homogeneous gas-phase protolytic reaction between TiCl$_{4}$ and HBr producing TiBrCl$_{3}$ and HCl by ωB97X-D3(BJ) → Ti-Br distance (new bond in the first product) 2.30 Å, Ti-Br Mayer bond order (new bond in the first product) 1.21, Hirshfeld charge on the Ti in the first product 0.39 e, H-Cl distance (new bond in the second product) 1.28 Å, H-Cl Mayer bond order (new bond in the second product) 0.99
transition state of the gas-phase ligand metathesis of SiBr$_{4}$ with TiCl$_{4}$ yielding SiBr$_{3}$Cl and TiBrCl$_{3}$, singlet PES by ωB97X-D3(BJ) → Ti-Br distance (forming bond) 2.53 Å, Ti-Br Mayer bond order (forming bond) 0.71